When an As-on-O substitution (As(O)) in monoclinic HfO2 (on O bonded to 3 Hf at 2.08 Å on average, magnetization 1 μB per cell at charge +2 and 0 μB per cell at charge +1, not the lowest-energy form at charge +1) is calculated with r2SCAN (remark: it has rearranged away from the named sites; one charge is never the lowest (negative U); the host also self-traps holes; such energies were too low in their lab check), the vertical emission energy if radiative (hole capture at charge +1) is 1.15 eV and the vertical photoionization energy (hole release from charge +2) is 2.90 eV.

We ran DD-r2SCAN on a Zr interstitial defect (Zr(i)) in Si-I (net spin moment: 3 μB for charge +1, 2 μB for charge 0) (remark: the spin is unsure; such values missed their lab check) and found that its vertical emission energy if radiative (electron capture at charge +1) is 0.26 eV, its vertical photoionization energy (electron release from charge 0) is 0.37 eV, its vertical emission energy if radiative (hole capture at charge 0) is 0.77 eV and its vertical photoionization energy (hole release from charge +1) is 0.89 eV.